BaPb₂S₃ (Immm, no. 71) / r2SCAN+rVV10 / magnetic moment 0.0 μB/atom
TaN (Pm, no. 6) / revTPSS / magnetic moment 0.0 μB/atom
Co3NiCu8 (P3m1) / r2SCAN (remark: the magnetic order is undecided) / magnetic moment 0.5 μB/atom
CdS₂ in the pyrite structure / HSEsol / magnetic moment 0.0 μB/atom
IrPt₅Zn₃Al₃ (P3m1, no. 156) / MS2 / magnetic moment 0.0 μB/atom
Mg₂SbBO₆ (Pnma, no. 62) / r2SCAN / magnetic moment 0.0 μB/atom
Cr₄O₅F₂ (C222₁, no. 20) / r2SCAN+U+rVV10 / magnetic moment 0.0 μB/atom
Lu2YN3 (P-3m1) / r2SCAN / magnetic moment 0.0 μB/atom
Ta₄CdC₂ (P6₃/mmc, no. 194) / r2SCAN / magnetic moment 0.0 μB/atom
Ce₂ZrO₆ (C2/c, no. 15) / r2SCAN / magnetic moment 0.0 μB/atom
Mg₂Ti₉N₁₀ (P3̄m1, no. 164) / r2SCAN / magnetic moment 0.0 μB/atom
zircon-type ScVO₄ (I4₁/amd, no. 141) / r2SCAN+U / magnetic moment 0.0 μB/atom
CuTa₈Mo₇O₃₂ (Fmmm, no. 69) / r2SCAN+U (remark: the magnetic order is undecided) / magnetic moment 0.1 μB/atom
Li₃Zr₄O₂ (P3̄m1, no. 164) / r2SCAN / magnetic moment 0.0 μB/atom
AgTaO3 (Pnma) / r2SCAN / magnetic moment 0.0 μB/atom
V₃WRe₅Al (I4/mmm, no. 139) / r2SCAN / magnetic moment 0.0 μB/atom
Al₃₂SbN₃₁ (P4̄3m, no. 215) / r2SCAN / magnetic moment 0.0 μB/atom
HgMnO₃ (P1̄, no. 2) / r2SCAN+U / magnetic moment 0.0 μB/atom
ZnHPTeO₆ (P2₁, no. 4) / vdW-DF-cx / magnetic moment 0.0 μB/atom
ZrTe₂O₈ (P2, no. 3) / r2SCAN / magnetic moment 0.0 μB/atom
Tl₈W₃O₁₃ (P2, no. 3) / r2SCAN / magnetic moment 0.0 μB/atom
Ni13Pd4PtIn6N4 (Pmm2) / r2SCAN (remark: the magnetic order is undecided) / magnetic moment 0.0 μB/atom
Pt2Si3 (P-4m2) / r2SCAN / magnetic moment 0.0 μB/atom
BaHfSb2 (R-3m) / r2SCAN / magnetic moment 0.0 μB/atom